* Pt₂CuAl₃ (space group No. 123): HISS D(E) averaged from about 0.4 eV below to about 0.4 eV above E_F 0.224 states/eV per atom
* Ta2PtAl3 (space group P63/mmc): rev-vdW-DF2 D(E) averaged from about 0.4 eV below to about 0.4 eV above E_F 0.388 states/eV per atom
* HfZr₃H₈ (space group No. 139): DFT-PBEsol D(E) averaged from about 0.4 eV below to about 0.4 eV above E_F 0.213 states/eV per atom, maximum zone-centre vibrational frequency of the computational cell 1349 cm⁻¹, enthalpy of mixing ΔH_mix from the I4/mmm end members ZrH₂ and HfH₂ -1.609 meV per atom
* Hf₄CoMg (space group No. 123): DFT-r2SCAN D(E) averaged from about 0.4 eV below to about 0.4 eV above E_F 0.608 states/eV per atom, DOS spin polarization near E_F -2.53 %, maximum zone-centre vibrational frequency of the computational cell 249.2 cm⁻¹, maximum local spin moment 1.380 μB
* HfZrB4 (space group Pmmm), 1 + 1 superlattice: DFT (LDA) D(E) averaged from about 0.4 eV below to about 0.4 eV above E_F 0.099 states/eV per atom
* zirconium silicon telluride (ZrSiTe) (space group No. 129): r2SCAN+D3(BJ) D(E) averaged from about 0.4 eV below to about 0.4 eV above E_F 0.210 states/eV per atom, maximum zone-centre vibrational frequency of the computational cell 340.7 cm⁻¹
* Ba₃SrZn₄In₄ (space group No. 6): DFT-r2SCAN D(E) averaged from about 0.4 eV below to about 0.4 eV above E_F 0.584 states/eV per atom, maximum zone-centre vibrational frequency of the computational cell 141.0 cm⁻¹, enthalpy of mixing ΔH_mix from the C2/m end members BaZnIn and SrZnIn 3.997 meV per atom
* CaMg₃Rh₄N₄ (space group No. 139): HSEsol D(E) averaged from about 0.4 eV below to about 0.4 eV above E_F 0.358 states/eV per atom, maximum zone-centre vibrational frequency of the computational cell 831.6 cm⁻¹, enthalpy of mixing ΔH_mix from the P4/mmm end members CaRhN and MgRhN 51.75 meV per atom
* Ti₆FeRuRh₄ (space group No. 139): DFT-r2SCAN D(E) averaged from about 0.4 eV below to about 0.4 eV above E_F 0.848 states/eV per atom, maximum zone-centre vibrational frequency of the computational cell 302.6 cm⁻¹, enthalpy of mixing ΔH_mix from the P4/mmm end members Ti₃FeRh₂ and Ti₃RuRh₂ 5.891 meV per atom
* Ca₂Rh₃Mg (space group No. 166): BEEF-vdW (remark: doubtful: the average over energy may be far from the value at the Fermi level itself, and can even change the other way) D(E) averaged from about 0.4 eV below to about 0.4 eV above E_F 0.935 states/eV per atom
* HfCu₃Se₃S (space group No. 160): DFT-PBEsol D(E) averaged from about 0.4 eV below to about 0.4 eV above E_F 0.659 states/eV per atom, Hill-averaged shear modulus G_H 17.79 GPa, VRH-averaged elastic modulus E 45.83 GPa, maximum zone-centre vibrational frequency of the computational cell 366.4 cm⁻¹, enthalpy of mixing ΔH_mix from the P4̄3m end members HfCu₃S₄ and HfCu₃Se₄ -3.534 meV per atom, ν_VRH 0.288
* LaRuSi (space group No. 129): DFT-HSE06 D(E) averaged from about 0.4 eV below to about 0.4 eV above E_F 0.549 states/eV per atom, maximum zone-centre vibrational frequency of the computational cell 362.2 cm⁻¹
* Sr₃Ca₃Pt₃Ag₂Au (space group No. 5), +2.4% biaxial strain in the (100) plane: rVV10 D(E) averaged from about 0.4 eV below to about 0.4 eV above E_F 0.417 states/eV per atom
* Sr₄Pt (space group No. 10): DFT-HSE06 D(E) averaged from about 0.4 eV below to about 0.4 eV above E_F 0.658 states/eV per atom
* omega-phase titanium: vdW-DF-cx D(E) averaged from about 0.4 eV below to about 0.4 eV above E_F 1.143 states/eV per atom
* Y₂Ni₄Si₂AsP (space group No. 38): DFT-r2SCAN D(E) averaged from about 0.4 eV below to about 0.4 eV above E_F 0.477 states/eV per atom, maximum zone-centre vibrational frequency of the computational cell 388.5 cm⁻¹, enthalpy of mixing ΔH_mix from the I4mm end members YNi₂SiP and YNi₂SiAs -0.070 meV per atom
* tungsten monocarbide (WC) (space group No. 11): DFT-r2SCAN D(E) averaged from about 0.4 eV below to about 0.4 eV above E_F 0.404 states/eV per atom
* Zn₃GaN₄ (space group No. 215): DFT-HSE06 D(E) averaged from about 0.4 eV below to about 0.4 eV above E_F 0.482 states/eV per atom, Hill-averaged shear modulus G_H 35.98 GPa, VRH-averaged elastic modulus E 99.82 GPa, maximum zone-centre vibrational frequency of the computational cell 643.1 cm⁻¹, enthalpy of mixing ΔH_mix from the F4̄3m end members ZnN and GaN 4.248 meV per atom, ν_VRH 0.387
* RbK₂WS₄ (space group No. 121): r2SCAN+SOC D(E) averaged from about 0.4 eV below to about 0.4 eV above E_F 0.560 states/eV per atom
* cobalt digermanide (CoGe₂) (space group No. 64), +0.75% biaxial strain in the (001) plane: DFT-r2SCAN D(E) averaged from about 0.4 eV below to about 0.4 eV above E_F 0.400 states/eV per atom, strain energy 1.413 meV per atom, ⟨σ_∥⟩ (tension positive) 2.067 GPa
* TaV5 (space group C2/m): mBEEF D(E) averaged from about 0.4 eV below to about 0.4 eV above E_F 1.599 states/eV per atom
* InGaAl₂SbAs₃ (space group No. 8): WC D(E) averaged from about 0.4 eV below to about 0.4 eV above E_F 0.414 states/eV per atom
* Hf3Zr3C (space group P1): AM05 D(E) averaged from about 0.4 eV below to about 0.4 eV above E_F 0.940 states/eV per atom
* Zr₄Te₇Se (space group No. 156): DFT (LDA) D(E) averaged from about 0.4 eV below to about 0.4 eV above E_F 0.304 states/eV per atom
* Mo6BGe2 (space group P-31m): DFT-r2SCAN D(E) averaged from about 0.4 eV below to about 0.4 eV above E_F 0.639 states/eV per atom, maximum zone-centre vibrational frequency of the computational cell 650.1 cm⁻¹
* W₂TiMoTe₈ (space group No. 25): DFT-r2SCAN D(E) averaged from about 0.4 eV below to about 0.4 eV above E_F 0.408 states/eV per atom
* La₃ZnIn₂ (space group No. 123): DFT-HSE06 D(E) averaged from about 0.4 eV below to about 0.4 eV above E_F 0.637 states/eV per atom
* ZrTaN (space group P4/nmm): DFT-HSE06 D(E) averaged from about 0.4 eV below to about 0.4 eV above E_F 0.332 states/eV per atom
* Sr2Au2PSb (space group Amm2): HSE12s D(E) averaged from about 0.4 eV below to about 0.4 eV above E_F 0.119 states/eV per atom
* V6Pd2CuAu (space group Amm2): AM05 D(E) averaged from about 0.4 eV below to about 0.4 eV above E_F 0.907 states/eV per atom
* Pb₃W₂N₆ (space group No. 139), on the lattice of Ca3W2N6: DFT-PBEsol D(E) averaged from about 0.4 eV below to about 0.4 eV above E_F 0.143 states/eV per atom
* TaTi₂C₃ (space group No. 187): DFT-HSE06 D(E) averaged from about 0.4 eV below to about 0.4 eV above E_F 0.335 states/eV per atom